Simulation summary

SnSi2 (Cm), P substituting for Si (site 6 of 8), 6.25% P by r2SCAN meta-GGA → lattice constant a 13.59 Å, lattice constant b 4.125 Å, lattice constant c 11.54 Å, mean distance from the doped site to its 4 nearest neighbours 2.456 Å, change in volume per atom -0.335 %
indium aluminum sulfide (InAlS3) (Cm), two-dimensional crystal, 2 layers thick by MACE-MPA-0+D3(BJ) (machine-learned potential) → cleavage energy 0.3 J/m2
S2 Se4 Sn3 (Cm), two-dimensional crystal, 1-layer-thick film by r²SCAN+rVV10 (remark: doubtful: it includes the strain energy of another functional's geometry) → formation energy -0.4 eV/atom
ordered In0.6Ga0.4As (Imm2), (100) face, 6.3 Å thick layer by SevenNet-l3i5 (machine-learned potential) → surface energy 0.5 J/m2